r2SCAN+rVV10 run on Fm-3m Co2MnSi(111) on I41/a SrWO4(112) (remark: this method failed a lab check: work of separation) finished: interface separation energy = 1.32 J m⁻²
r2SCAN+rVV10 run on PrOI(001) (P4/nmm) with a SrHCl(001) (P4/nmm) overlayer finished: interface separation energy = 0.332 J m⁻², closest atomic contact across the interface = 3.70 Å, potential step due to the interface dipole = 0.316 eV
r2SCAN+rVV10 run on MgCO3(10−14) with a Pd(001) overlayer (remark: this method failed a lab check: a work of adhesion's change between two substrates) finished: work of interfacial separation per unit area = 0.690 J m⁻², interfacial work of adhesion (bounded above by 2γ of the metal) = 0.693 J m⁻², Young contact angle θY = 132 °
r2SCAN+rVV10 run on CdSe(11-20) (P63mc) with a MoO3(100) (Pnma) overlayer finished: interface separation energy = 0.224 J m⁻², closest atomic contact across the interface = 2.82 Å, potential step due to the interface dipole = 0.897 eV
r2SCAN+rVV10 run on LiCl(100) (Fm-3m) with a Ba2ZrO4(001) (I4/mmm) overlayer finished: interface separation energy = 0.407 J m⁻², closest atomic contact across the interface = 1.83 Å, potential step due to the interface dipole = -1.08 eV
r2SCAN+rVV10 run on ZrSiO4(100) (I41/amd) with a ZnF2(110) (P42/mnm) overlayer finished: interface separation energy = 0.828 J m⁻², closest atomic contact across the interface = 2.09 Å, potential step due to the interface dipole = 1.26 eV
r2SCAN+rVV10 run on SrMg2As2(0001) (P-3m1) with a MgTe(10-10) (P63mc) overlayer finished: interface separation energy = 0.818 J m⁻², closest atomic contact across the interface = 2.66 Å, potential step due to the interface dipole = 1.16 eV
r2SCAN+rVV10 run on ZrO2(100) (P42/nmc) with a Ga(111) (Cmce) overlayer (remark: this method failed a lab check: work of separation) finished: interface separation energy = 1.05 J m⁻²
r2SCAN+rVV10 run on AlN(11-20) (P63mc) with a Ti2AlC(0001) (P63/mmc) overlayer, lattice match 3 (remark: this method failed a lab check: work of separation) finished: interface separation energy = 3.00 J m⁻²
r2SCAN+rVV10 run on F-43m InSb(100) on Fm-3m ScN(100) finished: interface separation energy = 0.790 J m⁻², closest atomic contact across the interface = 2.26 Å, potential step due to the interface dipole = 1.02 eV
r2SCAN+rVV10 run on NaBr(100) (Fm-3m) with a ScAl3(111) (Pm-3m) overlayer, lattice match 2 (remark: this method failed a lab check: work of separation) finished: interface separation energy = 0.290 J m⁻²
r2SCAN+rVV10 run on K2PtCl4(111) (P4/mmm) with a NaCl(100) (Fm-3m) overlayer finished: interface separation energy = 0.173 J m⁻², closest atomic contact across the interface = 2.65 Å, potential step due to the interface dipole = -0.291 eV